DFT results

NiO2 (nickel dioxide), substitutional N impurity at the O site (N_O) in a sheet, 1 out of 24 by r²SCAN => net magnetic moment of the simulation cell (spin only) 1 μB, max. atomic spin moment m_s 0.561 μB
Mo5CuAl2 [P-4m2], neutral Mo vacancy (next to 4 Al, 2 Cu and 8 Mo), 32-atom cell, from the pure elements by BEEF-vdW (remark: doubtful: it includes the strain energy of another functional's geometry) => E_f 1.90 eV
SrV2O6 (strontium metavanadate) [C2/m], (010) face, 5.4 Å thick by HISS+SOC => valence band maximum below the vacuum level 8.19 eV
Ba3Si2GeO9 [R-3m] by SCAN+rVV10 => average electron effective mass 0.39 m₀
Mg2YAg [Cmcm], neutral Mg vacancy (V_Mg), 32-atom supercell, referenced to the pure elements by LDA (remark: doubtful: it includes the strain energy of another functional's geometry) => E_f 1.79 eV
PdAl2 [Fm-3m], substitutional Mo impurity at the Al site (Mo_Al), 1 out of 32 by PET-OMAD-S (machine-learned potential) => substitution energy 2.65 eV
TaW5Mo [Fmm2], (100) face, 7.9 Å thick by BEEF-vdW => density of electronic states g(E) within roughly 0.2 eV on either side of the Fermi level 0.874 states/eV per atom
CaPS3 [R-3], 2D form, number of layers: 2 by r2SCAN+D4 => average electron effective mass 0.63 m₀